First-principles data

Crystal; Symmetry; System; Functional; Remark; Result
diamond cubic Si; -; complex formed by O in an interstitial position and F in an interstitial position, total magnetization (μB): 1 for q = 0, 0 for q = -1, metastable minimum for q = -1; DFT-HSE06; "one charge is never the lowest (negative U); one charge would lose its carrier to a band; such values missed their lab check"; PL band width W(0 K) for hole capture by the -1 state 0.15 eV
4H-SiC; P6₃mc; complex formed by a substitutional Mg impurity at the Si site and a C antisite on the Si site, kk configuration on Si sites, total magnetic moment 1 μ_B for q = -1 and 0 μ_B for q = -2; DD-r2SCAN; such values missed their lab check; "photoluminescence linewidth at 0 K for recombination of a conduction-band electron with the defect in charge state -1 0.46 eV; PL band width W(0 K) for hole capture by the -2 state 0.41 eV"
monoclinic HfO₂; -; complex formed by H in an interstitial position and a substitutional Ti impurity at the Hf site, total magnetization (μB): 0 for q = +1, 1 for q = 0, metastable minimum for q = +1; DFT-r2SCAN; "the host also self-traps holes; such values missed their lab check"; PL band width W(0 K) for hole capture by the 0 state 0.52 eV
ZrHfO₄; Pc; complex formed by H in an interstitial position and a substitutional F impurity at the O site, O site, 1 Hf + 2 Zr neighbours at a mean 2.11 Å, net moment 0 μB at charge 0 and 1 μB at charge -1; DFT-HSE06; "one charge is never the lowest (negative U); the host also self-traps holes; such values missed their lab check"; PL band width W(0 K) for hole capture by the -1 state 0.45 eV
zinc-blende GaAs; F-43m; Cu on Ga's site, net spin 2 μB at charge 0 and 1 μB at charge -1; DFT-HSE06; such values missed their lab check; "photoluminescence linewidth at 0 K for recombination of a conduction-band electron with the defect in charge state 0 0.09 eV; PL band width W(0 K) for hole capture by the -1 state 0.08 eV"
monoclinic ZrO₂; P2₁/c; C in an interstitial position, total magnetization (μB): 0 for q = +4, 1 for q = +3, metastable minimum for q = +4; DD-r2SCAN; "one charge is never the lowest (negative U); such values missed their lab check"; photoluminescence linewidth at 0 K for recombination of a conduction-band electron with the defect in charge state +4 0.50 eV
cubic Y₂O₃; -; substitutional Bi impurity at the Y site, Y site with 6 O ligands, mean bond length 2.28 Å, net spin moment 1 μB when the charge is -3 and 0 μB when it is -4; DFT-r2SCAN; "one charge is never the lowest (negative U); it has rearranged away from the named sites; the same atoms are lower as another defect; the host also self-traps holes; such values missed their lab check"; PL band width W(0 K) for hole capture by the -4 state 0.44 eV
alpha-Al2O3; R-3c; interstitial Ni, net spin 2 μB at charge +2 and 1 μB at charge +1; DFT-HSE06; such values missed their lab check; "photoluminescence linewidth at 0 K for recombination of a conduction-band electron with the defect in charge state +2 0.79 eV; PL band width W(0 K) for hole capture by the +1 state 0.81 eV"
beta-Si3N4; P63/m; Mg on Si's site next to Si on N's site, on the N site with 3 Si neighbours at a mean 1.74 Å, net spin 1 μB at charge -2 and 0 μB at charge -3; DFT-HSE06; "the pair isn't bound at some charges; such values missed their lab check"; PL band width W(0 K) for hole capture by the -3 state 0.57 eV
bixbyite In₂O₃; Ia3̄; complex formed by F in an interstitial position and the In vacancy, In site with 6 O ligands, mean bond length 2.19 Å, net spin moment 2 μB when the charge is 0 and 1 μB when it is -1; HISS; "the same atoms are lower as another defect; one charge is never the lowest (negative U); the host also self-traps holes; such values missed their lab check"; PL band width W(0 K) for hole capture by the -1 state 0.52 eV